Simulation summary

formula & symmetry & case & functional & remark & result \\
\hline
tetragonal InAlP₂ & P4̄m2, #115 & Sb_{Al}, at the chemical-potential limit giving the lowest formation energy, Δμ(Sb) = 0 eV, Δμ(Al) = -1.49 eV (elemental references) & r2SCAN with HSE06 band edges & not checked against measurements & E_f(q = +2, EF = E_VBM) -0.35 eV; E_f(q = +1, EF = E_VBM) 0.51 eV; E_f(q = 0, EF = E_VBM) 1.79 eV; E_f(q = -1, EF = E_VBM) 3.89 eV; E_f(q = -2, EF = E_VBM) 6.28 eV; midgap formation energy 1.65 eV \\
H₃O⁺-mediated Si–N hydrolysis in the SiN_x cluster model SiF₃-N(SiH₃)₂ in aqueous acid & - & 1 further explicit water, etchant at 1 mol/L, associative path & ωB97M-V/SMD//B3LYP-D4 & this method missed its lab check; with so few waters the barrier may be far off; ωB97M-V's Si-N barriers are far below those from measured etch rates & ΔG‡(25 °C, largest rise from reactants or any earlier minimum) 86.5 kJ/mol; log10(k_Eyring/s⁻¹) per bond at 25 °C with 1 mol/L etchant -2.4; log10 of the dilute-limit bimolecular TST rate constant per bond in M⁻¹ s⁻¹ at 25 °C -2.4 \\
amorphous indium zinc oxide with an atomic In:Zn ratio of 1:2 & - & Zn atom (neighbours O at 1.98, 2.01 and 2.13 Å; H at 1.66 Å; nearest metal In at 2.72 Å; 1.66 Å from the defect) at an O vacancy with one H 2.5 Å away (charge -1; as H on metal; the missing O was bonded to 1 In and 3 Zn; the metals nearest to the vacant site are In at 1.6 Å, Zn at 1.8 Å, Zn at 1.8 Å, Zn at 2.1 Å and In at 3.4 Å) & LAK ΔSCF on r2SCAN geometries & not checked against measurements; a learned potential made the glass; it may ionize in a larger cell; metals trap two of the electrons, and in HSE06 such forms are almost never as stable as charge +1; without the cell's charged background, about 0.2 eV higher per unit of positive charge & Zn 2p core-level shift (CLS) from the mean Zn binding energy in the pristine film -0.08 eV \\
amorphous gallium zinc oxide with an atomic Ga:Zn ratio of 1:5 & - & O atom (bonded to 4 Zn; 3.55 Å from the defect) at an O vacancy (charge +2; the missing O was bonded to 1 Ga and 3 Zn; nearest metals Zn at 2.0 Å, Zn at 2.4 Å, Zn at 2.6 Å, Ga at 2.6 Å and Zn at 3.0 Å) & r2SCAN & such values missed their lab check; a learned potential made the glass & ¹⁷O quadrupolar coupling constant C_Q -2.46 MHz; EFG asymmetry parameter η 0.47 \\